First-principles data

The initial uptake of bis(ethylcyclopentadienyl)ruthenium after the inhibitor aniline (100 Pa; a layer with a one-molecule gap in each cell wherever it stays) on bare Ru(0001) versus methylated amorphous SiO2 (a model of SiOCH), with 2.8 Si-CH3 and 1.4 OH per nm² (precursor at 10 Pa) was studied in transition-state theory on optB88-vdW//r2SCAN+rVV10 (no better than guessing on published processes) (remark: r2SCAN+rVV10 missed its lab check on sticking probabilities; first steps on ideal surfaces, not a film's selectivity; one patch of a glass that a learned potential made; the limits are for a further step that takes 1 s or no time; the slab may have a lower form; this approach missed its lab check on selectivity; uptake on Ru(0001) may be too high; uptake on SiOCH is rough), where its lower bound on the uptake rate on Ru(0001) relative to that on SiOCH at 150 °C, as log10 equals 14.4 and its upper limit of log10(R_Ru(0001)/R_SiOCH) for uptake at 150 °C equals 18.1.